{"formula": "monoclinic ordered Cd0.5Zn0.5WO4", "sg": "P2, No. 3", "xc": "PBEsol", "average distance from W to its 4 nearest neighbors [angstrom]": 1.861}